Computed values

1. PdSe (P42/mmc): PBE density of electronic states g(E) within roughly 0.2 eV on either side of the Fermi level 0.241 states/eV per atom, average electron speed at the Fermi level 2.879 10⁵ m/s
2. IrCuAl2 (P4/mmm), fixed NiCuAl2 cell: PBEsol density of electronic states g(E) within roughly 0.2 eV on either side of the Fermi level 0.244 states/eV per atom, average electron speed at the Fermi level 7.562 10⁵ m/s
3. tetragonal LaC2 (I4/mmm): PBEsol density of electronic states g(E) within roughly 0.2 eV on either side of the Fermi level 0.330 states/eV per atom, average electron speed at the Fermi level 7.377 10⁵ m/s, direction-averaged Drude plasma frequency 5.769 eV, basal-plane Drude plasma energy ħω_p 5.372 eV, Drude ħω_p (c-axis component) 6.490 eV, orientationally averaged ρλ figure of merit 12.18 10⁻¹⁶ Ω m²
4. rock-salt LaSe: r2SCAN density of electronic states g(E) within roughly 0.2 eV on either side of the Fermi level 0.608 states/eV per atom, average electron speed at the Fermi level 6.814 10⁵ m/s, shear modulus (VRH average) 34.21 GPa, Young's modulus E in the Hill approximation 88.78 GPa, elastic tensor component C11 178.3 GPa, elastic tensor component C12 20.44 GPa